Simulation summary

* SiO2 (Pna21), +3.6% uniaxial strain along [001]: PBEsol strain energy per atom 3.171 meV/atom, uniaxial stress (tension positive) 2.115 GPa
* trigonal TaPbS3Te (P3m1), at 0.5 GPa: LDA calculated VBM–CBM gap 0.00 eV